[r²SCAN] Sc3MoN4 (P2/c): calculated density = 5.46 g/cm3, energy relative to the most stable decomposition products = -7 meV atom⁻¹, cohesive energy = 6.39 eV atom⁻¹
[r²SCAN] CaCdZn2O4 (I-42m): calculated density = 5.11 g/cm3, energy relative to the most stable decomposition products = 116 meV atom⁻¹, cohesive energy = 3.99 eV atom⁻¹
[r²SCAN] D024 TiNi3: calculated density = 8.18 g/cm3, energy relative to the most stable decomposition products = -98 meV atom⁻¹, cohesive energy = 5.11 eV atom⁻¹, density of states at the Fermi level = 0.17 per eV per atom
[r²SCAN] BaAg2SiSe4 (I222): calculated density = 5.46 g/cm3, energy relative to the most stable decomposition products = -17 meV atom⁻¹, cohesive energy = 3.75 eV atom⁻¹ [expt.: BaAg2SiSe4 (tetragonal, I-42m): density = 5.631 g/cm³ (calculated from X-ray cell)]
[r²SCAN+rVV10] KTiPSe5 (C2/m): calculated density = 3.87 g/cm3, energy relative to the most stable decomposition products = -8 meV atom⁻¹, cohesive energy = 3.75 eV atom⁻¹
[r²SCAN+rVV10] CaBiO3 (P21/c): calculated density = 6.94 g/cm3, energy relative to the most stable decomposition products = 18 meV atom⁻¹, cohesive energy = 4.72 eV atom⁻¹
[r²SCAN+rVV10] NiAsSe (P213): calculated density = 7.17 g/cm3, energy relative to the most stable decomposition products = -18 meV atom⁻¹, cohesive energy = 3.90 eV atom⁻¹, density of states at the Fermi level = 0.51 per eV per atom [expt.: NiAsSe (jolliffeite, Pa-3): density = 7.1 g/cm³ (calculated from X-ray cell)]
[r²SCAN] Ti2SnO6 (P-31m): calculated density = 5.33 g/cm3, energy relative to the most stable decomposition products = 45 meV atom⁻¹, cohesive energy = 6.09 eV atom⁻¹
[r²SCAN] GdCuSi2 (Cmcm): calculated density = 6.74 g/cm3, energy relative to the most stable decomposition products = 38 meV atom⁻¹, cohesive energy = 4.92 eV atom⁻¹, density of states at the Fermi level = 0.21 per eV per atom
[r²SCAN+rVV10] TeSO4 (Cc): calculated density = 4.29 g/cm3, energy relative to the most stable decomposition products = 88 meV atom⁻¹, cohesive energy = 3.94 eV atom⁻¹
[r²SCAN] RbLaF4 (Pnma): calculated density = 4.96 g/cm3, energy relative to the most stable decomposition products = -27 meV atom⁻¹, cohesive energy = 5.37 eV atom⁻¹
[r²SCAN+rVV10] AgCuHgGeSe4 (I-4): calculated density = 6.47 g/cm3, energy relative to the most stable decomposition products = 12 meV atom⁻¹, cohesive energy = 3.12 eV atom⁻¹, density of states at the Fermi level = 0.00 per eV per atom
[optB86b-vdW] Ta5B12 (R-3m), spin-unpolarized: calculated density = 10.72 g/cm3, density of states at the Fermi level = 0.132 per eV per atom
[r²SCAN] TiGe2O6 (C2/c): calculated density = 4.15 g/cm3, energy relative to the most stable decomposition products = 51 meV atom⁻¹, cohesive energy = 5.55 eV atom⁻¹
[r²SCAN] half-Heusler MgNiSb: calculated density = 6.19 g/cm3, cohesive energy = 3.41 eV atom⁻¹, density of states at the Fermi level = 0.476 per eV per atom
[r²SCAN] Hf2GaN (P63/mmc): calculated density = 11.90 g/cm3, energy relative to the most stable decomposition products = 46 meV atom⁻¹, cohesive energy = 6.30 eV atom⁻¹, density of states at the Fermi level = 0.29 per eV per atom
[HSE06] TbCu3Te3 (R-3): calculated density = 7.15 g/cm3, energy relative to the most stable decomposition products = 24 meV atom⁻¹ [expt.: TbCu3Te3 (trigonal, P-3): density = 7.252 g/cm³ (X-ray)]
[r²SCAN+rVV10] Li2CaSiO4 (lithium calcium silicate) (I-42m): calculated density = 3.00 g/cm3, energy relative to the most stable decomposition products = -26 meV atom⁻¹, cohesive energy = 5.66 eV atom⁻¹
[r²SCAN+rVV10] Pb6Se5 (C2/m): calculated density = 8.28 g/cm3, energy relative to the most stable decomposition products = 110 meV atom⁻¹, cohesive energy = 3.42 eV atom⁻¹, density of states at the Fermi level = 0.08 per eV per atom
[r²SCAN+D4] 1T-titanium diselenide: calculated density = 5.10 g/cm3, energy relative to the most stable decomposition products = -42 meV atom⁻¹, density of states at the Fermi level = 0.16 per eV per atom [expt.: density = 5.26 g/cm³ (hexagonal)]
[r²SCAN] Ba3FeRu2O9 (P63/mmc): calculated density = 6.71 g/cm3, energy relative to the most stable decomposition products = -13 meV atom⁻¹, cohesive energy = 5.42 eV atom⁻¹, density of states at the Fermi level = 0.20 per eV per atom
[r²SCAN] HoPdGa (Pnma): calculated density = 9.84 g/cm3, energy relative to the most stable decomposition products = -39 meV atom⁻¹, density of states at the Fermi level = 0.53 per eV per atom
[r²SCAN] K2NiF4-type Ba2RuO4 (I4/mmm): calculated density = 6.74 g/cm3, energy relative to the most stable decomposition products = -8 meV atom⁻¹, density of states at the Fermi level = 0.30 per eV per atom
[r²SCAN+rVV10] Ga4SnSb2Se (I-4): calculated density = 5.43 g/cm3, energy relative to the most stable decomposition products = 58 meV atom⁻¹, cohesive energy = 3.20 eV atom⁻¹